Calculated properties

Experimentally, GeSe (Pnma) has a formation enthalpy of -50.3 kJ/mol (298.15 K, fluorine combustion calorimetry).
Q: What does DFT (LDA) give for rhombohedral GeSe?
A: The formation energy is -0.25 eV per atom.